At the DFT-r2SCAN level, Mo3Sb2O12 (101) (space group #60) shows a surface energy of 0.23 J/m².